Computed values

GGA-PBEsol gives tetragonal YFeB (P4/nmm, No. 129) a net magnetic moment μ of 0.25 μB/atom.